DFT results

| Crystal | System | Functional | Hirshfeld atomic charge of Pd [e] | Lowest net Hirshfeld charge of an individual CH₃ ligand [e] | Most positive Hirshfeld charge of an individual coordinated methyl group [e] | q_Hirshfeld(PMe3) [e] | Hirshfeld spin on Pd | Lowest net spin N_α − N_β on one Me ligand (Hirshfeld partitioning) |
|---|---|---|---|---|---|---|---|---|
| gaseous PdMe2(PMe3)⁻ | doublet, anion of: dimethyl(trimethylphosphine)palladium | ωB97X-D3(BJ) | 0.25 | -0.57 | -0.44 | -0.25 | 0.53 | 0.09 |